{"formula": "AgCuScAlS4", "sg": "I-4", "xc": "r2SCAN", "theoretical band gap [eV]": 1.78}
{"formula": "TaMo2", "sg": "Fd-3m", "xc": "AM05", "formation energy [eV per atom]": 0.05}
{"formula": "1T-MnSe2", "case": "+2.25% biaxial strain in the (0001) plane", "xc": "r2SCAN", "density of states within about 0.2 eV of the Fermi level [states/eV per atom]": 0.275, "mean Fermi velocity [10⁵ m/s]": 4.939, "spin polarisation near the Fermi level [%]": 76.86, "largest spin moment on one atom [μB]": 3.514, "measured": "unstrained MnSe2 (pyrite, Pa-3): ordered moment = 5 μB (for Mn)"}
{"formula": "CaPdNiP2", "sg": "I-4m2", "xc": "PBEsol", "bulk modulus [GPa]": 129}